Computed values

NF3 adsorbate on non-crystalline SiO2 with an areal density of 4.1 OH groups per nm² (molecularly adsorbed at 0.69 per nm²) was studied in HSE06-D3//r2SCAN+rVV10 (remark: the same calculation in r2SCAN+rVV10 missed its lab check; one small patch, and a learned potential made the glass; the surface is metastable, as it has a lower form; at best metastable, as a reacted form is lower in r2SCAN+rVV10), where its adsorption energy (negative if bound) equals -0.22 eV.